At the HSE06@PBE level, the (100) face of ferroelectric orthorhombic ZrO<sub>2</sub> (5.3 Å thick) shows an ionization potential of 8.53 eV.
At the HSEsol level, the (11-20) surface of Hg2SeTe (space group R3m) (4.5 Å film) shows a calculated band gap of 1.90 eV.
According to DFT (LDA), B<sub>C</sub> (site 2 of 6) in NbSi<sub>2</sub>C<sub>3</sub> (space group P3m1) (5.56% B-doped) has a lattice constant a of 3.141 Å, a lattice constant c of 16.10 Å, a mean distance from the doped site to its 4 nearest neighbours of 2.063 Å and a change in volume per atom of 0.501 %.
According to DFT (LDA), the (010) face of ScAl<sub>3</sub>N<sub>4</sub> (space group Cm) (8.1 Å thick) (remark: doubtful: it includes the strain energy of another functional's geometry) has a surface energy of 1.97 J/m².